According to HSE06 hybrid DFT, Cu4AgLuS4 [P2/m, #10] has a magnetic moment of 0.00 μB/atom.
According to r2SCAN+rVV10, Au2Cs3Br [Cmcm, #63] has a magnetic moment of 0.00 μB/atom.
At the DFT (PBE) level, L10 AuCu shows a magnetic moment of 0.00 μB/atom.
At the r2SCAN meta-GGA level, WMn4N5 [I-4, #82] shows a magnetic moment of 0.00 μB/atom.
According to r2SCAN+rVV10, AuRbI3 [C2/m, #12] has a magnetic moment of 0.00 μB/atom.
At the r2SCAN+U level, KCrVO6 [P-1] shows a magnetic moment of 0.00 μB/atom.
According to r2SCAN meta-GGA, tetragonal MnRh2Sb has a magnetic moment of 1.12 μB/atom.
At the r2SCAN meta-GGA level, WMnF6 [R-3, #148] shows a magnetic moment of 0.38 μB/atom.
At the DFT (PBE) level, SnPtSc [P-62m, #189] shows a magnetic moment of 0.00 μB/atom.
According to r2SCAN+U, Fe2PbKO3F3 [R32, #155] has a magnetic moment of 0.00 μB/atom.
At the r2SCAN meta-GGA level, ScLi3Br4Cl2 [C2, #5] shows a magnetic moment of 0.00 μB/atom.
According to r2SCAN meta-GGA, TlRuS2O8 [R-3, #148] (remark: the magnetic order is undecided) has a magnetic moment of 0.00 μB/atom.
At the r2SCAN meta-GGA level, LuLiO2 [P3m1, #156] shows a magnetic moment of 0.00 μB/atom.
According to r2SCAN meta-GGA, Zn3Rh4Lu [Im-3m, #229] has a magnetic moment of 0.00 μB/atom.
According to r2SCAN meta-GGA, Fe2CuLiS4 [I-4, #82] has a magnetic moment of 0.00 μB/atom.
At the DFT (PBEsol) level, Cd2AgTlS4 [I-4, #82] shows a magnetic moment of 0.00 μB/atom.
According to r2SCAN meta-GGA, MgBaSi2O6 [I4/m, #87] has a magnetic moment of 0.00 μB/atom.
At the r2SCAN meta-GGA level, CeBeB5 [I4/mmm] shows a magnetic moment of 0.00 μB/atom.
At the HSE06 hybrid DFT level, ZnLiHB2O5 [P1, #1] shows a magnetic moment of 0.00 μB/atom.
At the r2SCAN+rVV10 level, BiBaRb [P63/mmc, #194] shows a magnetic moment of 0.00 μB/atom.
At the r2SCAN+U+rVV10 level, ReW2FeCl12 [P-31m, #162] (remark: the magnetic order is undecided) shows a magnetic moment of 0.00 μB/atom.
At the r2SCAN meta-GGA level, Cu13Ni2Li5 [R-3m, #166] shows a magnetic moment of 0.00 μB/atom.
According to r2SCAN+rVV10, Zn2NBr [Pna21, #33] has a magnetic moment of 0.00 μB/atom.
According to r2SCAN meta-GGA, Al2Be2O5 [C2221, #20] has a magnetic moment of 0.00 μB/atom.
At the r2SCAN meta-GGA level, TaLa3As5 [P63/mcm, #193] shows a magnetic moment of 0.00 μB/atom.
At the r2SCAN+rVV10 level, Dy2O2S [P-3m1] (remark: 4f moments left out) shows a magnetic moment of 0.00 μB/atom.
According to DFT (PBE), V2LiB6 [P6/mmm, #191] has a magnetic moment of 0.00 μB/atom.
At the r2SCAN+U level, spinel Rh2MnO4 shows a magnetic moment of 0.00 μB/atom.
According to DFT (PBEsol), Mg12ZrAl16 [I-43m] has a magnetic moment of 0.00 μB/atom.
At the DFT (PBE) level, Zr7Ge2As2Te6 [R-3m] shows a magnetic moment of 0.00 μB/atom.
According to r2SCAN meta-GGA, Os3Al2 [I4/mmm] has a magnetic moment of 0.00 μB/atom.
At the HSE06 hybrid DFT level, Ti2Ca3O7 [I4/mmm, #139] shows a magnetic moment of 0.00 μB/atom.